Calculated properties

Formula	Symmetry	Theory	Result
Rh2Zn2Ga	P4/mbm	DFT (r2SCAN)	plasma frequency ωp 4.75 eV; root-mean-square Fermi velocity 6.54 ×10⁵ m/s; electrical resistivity times electron MFP 15.6 ×10⁻¹⁶ Ω m²; min. plasma freq. 2.82 eV; maximum plasma frequency 7.19 eV; best-axis ρλ 7.18 ×10⁻¹⁶ Ω m²
C7H7MnN7O	Cc	r2SCAN+rVV10	density of states effective mass for electrons 7.0 m₀; conduction-band effective DOS at 300 K 4.6e+20 cm⁻³; separation between the lowest conduction band and the next one of the same spin 0.08 eV; mh* 21 m₀; DOS effective mass m*_DOS (holes) 12 m₀; effective density of states in the valence band at 300 K 9.9e+20 cm⁻³
monoclinic Fe6GeNi	C2/m	DFT (r2SCAN)	magnetic polarization J 2.10 T; spin polarisation at the Fermi level -56 %
tetragonal Cu2Sc2Zn	P4/mbm	DFT (r2SCAN)	heat of formation -0.27 eV per atom
orthorhombic BaBi2CaHg	Cmc2_1	hybrid DFT (HSE06)	computed E_gap 0.12 eV
monoclinic AgAuS2	P2_1/c	DFT (r2SCAN)	atomic volume 20.7 Å³/atom
tetragonal Ag2Sn	I4/mmm	DFT (r2SCAN)	Im ε_inter at ħω = 0.5 eV 52; Im ε_inter at ħω = 0.75 eV 36; Im ε_inter at ħω = 1 eV 20; Im ε_inter at ħω = 1.25 eV 16; Im ε_inter at ħω = 1.5 eV 14; Im ε_inter at ħω = 2 eV 17
Pd12CuAl3	P4/mmm	DFT (r2SCAN)	shortest Pd–Al bond length 2.72 Å; shortest Pd–Cu bond length 2.72 Å; nearest-neighbour Pd–Pd distance 2.72 Å